First-principles data

crystal	symmetry	system	functional	result
Th2N2Te	#139	-	r²SCAN + SOC	r2SCAN gap with the coupling 1.76 eV
CsK2YbCr2O8	#8	-	r²SCAN+U	mean Bader basin volume (Cs) 33.1 Å³; mean Bader basin volume (K) 19.1 Å³; mean Bader basin volume (Yb) 12.6 Å³; mean Bader basin volume (Cr) 7.6 Å³; mean Bader basin volume (O) 16.8 Å³
RbAgYF5	#15	-	r2SCAN meta-GGA	electron density of states mass 0.64 m_e; effective density of conduction states at 300 K 1.3e+19 per cm³; distance to the next conduction band 1.62 eV; hole mass 17 m_e; hole density of states mass 14 m_e; effective density of valence states at 300 K 1.3e+21 per cm³
La4PdSn3	#25	-	r2SCAN meta-GGA	net spin moment (with spin-orbit coupling) 0.07 μB per formula unit
Ca3Co4O9	#1	-	r²SCAN+U	energy above hull 117 meV/atom; density 3.94 g/cm³
Ca2CoIr3Ge4	#115	-	r2SCAN meta-GGA	electrons per atom (filled shells, Co 3d) 8.0; band centre from the Fermi level (filled shells, Co 3d) -1.59 eV; electrons per atom (filled shells, Ir 5d) 8.2; band centre from the Fermi level (filled shells, Ir 5d) -3.14 eV; electrons per atom (filled shells, Ge 4s) 1.5; band centre from the Fermi level (filled shells, Ge 4s) -9.47 eV
SrLu2O4	#62	-	r2SCAN meta-GGA	formation energy -3.63 eV/atom
Tl3Cu2MnBr9	#164	-	r²SCAN+U+rVV10	magnetic moment 0.00 μB/atom
La2PdSn3	Cm	-	r2SCAN meta-GGA	elastic constant (C11) 112 GPa; elastic constant (C12) 55.2 GPa; elastic constant (C13) 35.4 GPa; elastic constant (C22) 116 GPa; elastic constant (C23) 54.5 GPa; elastic constant (C33) 108 GPa
BaBeNpS4	#11	Mössbauer hyperfine parameters of 237Np	r2SCAN meta-GGA	isomer shift against NpAl2 (Np) 1 mm/s
LaAgCdF6	#102	-	r²SCAN + SOC	valence spin splitting 0.00 meV; conduction spin splitting 0.00 meV
Mn2IBr2F	P3m1	-	r²SCAN+U+rVV10	elastic constant (C11) 59.0 GPa; elastic constant (C12) 39.7 GPa; elastic constant (C13) 16.1 GPa; elastic constant (C33) 36.6 GPa; elastic constant (C44) 8.9 GPa; elastic constant (C14) -2.6 GPa